Calculated properties

DFT-r2SCAN predicts that Ba$_{2}$PdGe$_{6}$ (P-3m1) has a shear modulus of 22.5 GPa, a tensile modulus of 56.3 GPa, a transverse contraction ratio of 0.25, a density of 6.20 g/cm3, a B of 34.8 GPa and a universal elastic anisotropy index of 0.81. DFT-r2SCAN gives Rh$_{7}$Bi$_{4}$S$_{4}$ (C2/m) a shear modulus of 32.4 GPa, a tensile modulus of 89.3 GPa, a transverse contraction ratio of 0.38, a density of 9.69 g/cm3, a B of 122 GPa and a universal elastic anisotropy index of 1.1. DFT-r2SCAN predicts that Y$_{6}$InAl$_{2}$ (Immm) has a shear modulus of 35.2 GPa, a tensile modulus of 86.7 GPa, a transverse contraction ratio of 0.23, a density of 4.54 g/cm3, a B of 53.7 GPa and a universal elastic anisotropy index of 0.21. r2SCAN+rVV10 predicts that La6Bi5Sb (C2/m) has a shear modulus of 31.1 GPa, a tensile modulus of 78.2 GPa, a transverse contraction ratio of 0.26, a density of 7.67 g/cm3, a B of 53.7 GPa and a universal elastic anisotropy index of 1.6. DFT-r2SCAN predicts that Nb$_{2}$Mn$_{3}$Al (P6$_{3}$/mmc) has a shear modulus of 104 GPa, a tensile modulus of 239 GPa, a transverse contraction ratio of 0.15, a density of 7.07 g/cm3, a B of 113 GPa and a universal elastic anisotropy index of 0.01. r2SCAN+U predicts that CeMoO$_{4}$Br (Pc) has a shear modulus of 31.7 GPa, a tensile modulus of 82.8 GPa, a transverse contraction ratio of 0.31, a density of 5.47 g/cm3, a B of 70.7 GPa and a universal elastic anisotropy index of 1.0. DFT-r2SCAN gives NpAsS (P21/m) a shear modulus of 54.6 GPa, a tensile modulus of 132 GPa, a transverse contraction ratio of 0.21, a density of 8.70 g/cm3, a B of 75.1 GPa and a universal elastic anisotropy index of 0.39. DFT-r2SCAN gives CaAg$_{4}$Al (Cmmm) a shear modulus of 30.3 GPa, a tensile modulus of 80.5 GPa, a transverse contraction ratio of 0.33, a density of 6.88 g/cm3, a B of 77.2 GPa and a universal elastic anisotropy index of 0.13.